an antiparallel bilayer of GaSe-type AlS on HfS2 in AbC CbbC stacking, sites lettered from the bottom, anions in capitals, strained to a common lattice by HSE06-D3(BJ) on r2SCAN+rVV10 geometries (remark: not checked against measurements; sensitive to the layer spacing, which this method didn't relax) → energy relative to AbC AccA stacking 92.36 meV per unit cell